Simulation summary

CO adsorbed on the α-cristobalite SiO2 (101) surface (4.9 single silanols nm⁻²), coverage 0.61 per nm², intact | CCSD(T)-corrected RPA+rSE//r2SCAN+rVV10 (remark: this method missed its lab check) | adsorption energy, defined as E(adsorbate/surface) − E(surface) − E(free adsorbate) -0.18 eV
ZrCl4 on an unpassivated Si(100) wafer surface, p(2×2) with buckled dimers, coverage 0.85 per nm², intact | RPA@PBEsol//r2SCAN+rVV10 (remark: not checked against measurements; partly dissociated, with a bond stretched by over 18%; at best metastable, as a reacted form is lower in r2SCAN+rVV10) | adsorption energy, defined as E(adsorbate/surface) − E(surface) − E(free adsorbate) -1.64 eV
Ru(0001) with no preadsorbed species, band of the in-plane vibration of H bonded to three Ru (the lower in wavenumber of 2 such; one mode per cell) at the reacting site after the step H2O → OH* + H* (H2O dissociates at a bond to H), 1.0 nm² cell | DFT (PBEsol) (remark: not checked against measurements; the product may have lower forms) | infrared band strength per cell for out-of-plane polarisation 0.0 km/mol
InGaZnO4 quenched into the amorphous state at 270 K ps⁻¹, Zn atom (bonded to 5 O at 1.97 to 2.28 Å), defect-free, quenched sample 7 | LAK on r2SCAN geometries (remark: such values missed their lab check; a learned potential made the glass) | ⁶⁷Zn quadrupolar coupling constant C_Q -15.7 MHz
F⁺ fragment ion production via e⁻ + TeOF → TeO + F⁺ + 2e⁻ in the gas phase | r2SCAN-D4//ωB97X-D3(BJ) (remark: not checked against measurements) | 0 K thermochemical threshold energy 21.23 eV
TiSi2 (titanium disilicide) (space group #70), 0.2 at.% excess Ti, with a the shortest axis and c the longest | PBEsol + transition-state theory with r2SCAN vibrations (remark: the same calculation in r2SCAN missed its lab check on diffusion in compounds; leaves out a mechanism that could be faster; a lower path may exist) | local Arrhenius slope −kB ∂ln D/∂(1/T) at 300 °C for net-transport, non-tracer D of whole formula units along c 3.41 eV | base-10 logarithm of the formula-unit diffusion coefficient for net, non-tracer transport parallel to c, in cm²/s, at 100 °C -47.0 | base-10 logarithm of the formula-unit diffusion coefficient for net, non-tracer transport parallel to c, in cm²/s, at 300 °C -31.0 | base-10 logarithm of the formula-unit diffusion coefficient for net, non-tracer transport parallel to c, in cm²/s, at 400 °C -26.6
aqueous-phase reaction C6H9NO6 = C6H8NO6⁻ + H⁺, ligand, in any protonation state: nitrilotriacetate | ωB97M-V/SMD//B3LYP-D4 with 12 explicit outer waters plus a DLPNO-CCSD(T) correction found without them (remark: the method's mean absolute error on like measurements is 1.0 log units; a structure keeps a stray imaginary mode) | −log₁₀ Ka (T = 25 °C) 1.7
monoclinic hafnia (space group #14), complex formed by F replacing O and N replacing O, charge -1, spin 1/2, on the O site with 4 Hf at a mean 2.20 Å and the O site with 3 Hf at a mean 2.08 Å, about C1 symmetry, nucleus: Hf with 6 O at 2.07 to 2.28 Å and 1 F at 2.17 Å, with the most spin | PBEsol on HSE06 geometries (remark: hardly checked against measurements for such a metal; the orbital term is left out, and may be large; the isotropic part lacks core polarization) | isotropic hyperfine coupling constant of ¹⁷⁷Hf 3.97 MHz | axial part (A∥ − A_iso)/2 of the ¹⁷⁷Hf hyperfine tensor 6.60 MHz
amorphous 1:4:1 indium-gallium-zinc oxide, O atom (neighbours Ga at 1.86 Å (which has 5 O), Ga at 1.96 Å (5 O), Zn at 2.00 Å (5 O); 2.21 Å from the defect) at an O vacancy holding one H (charge 0; as H on metal; the missing O was bonded to 2 Ga; nearest metals Ga at 1.8 Å, Ga at 2.5 Å, Zn at 2.7 Å, Ga at 2.8 Å and Zn at 3.0 Å) | DFT (r2SCAN) (remark: not checked against measurements; a learned potential made the glass; this form is never the stable one in HSE06) | isotropic component of the ¹⁷O hyperfine tensor -74.0 MHz | smallest-magnitude principal component of the oxygen-17 hyperfine interaction -49.0 MHz | oxygen-17 principal hyperfine parameter A of intermediate magnitude -50.0 MHz | ¹⁷O HFC tensor principal value of greatest magnitude -121 MHz
the reaction COH* → OH* + C* on Mo(321) | rev-vdW-DF2 (remark: not checked against measurements) | reaction energy with each species adsorbed separately -1.76 eV
unsupported 3-cation-layer Hf0.5Zr0.5O2 (100) slab cleaved from the antipolar Pbca phase, indexed on a 10.0 × 5.2 × 5.1 Å cell, Hf and Zr in alternate planes, bare | one-shot HSE06 on r2SCAN+rVV10 orbitals and geometries (remark: not checked against measurements; it may have no barrier to the lower form; only metastable) | surface energy γ (mean of both faces) 2.11 J/m^2 | E − E(bulk monoclinic P21/c) 1220.7 meV per cation
tetragonal P42/nmc ZrO2 with Y substituting 6.25% of the cation sites and F substituting 3.12% of the anion sites, stress-free, one quasi-random Zr30Y2O62F2 cell | r2SCAN+rVV10 (remark: not checked against measurements) | shortest edge length of the pseudo-cubic unit cell 5.102 Å | intermediate pseudocubic lattice parameter 5.104 Å | long-axis lattice parameter of the pseudocubic cell 5.216 Å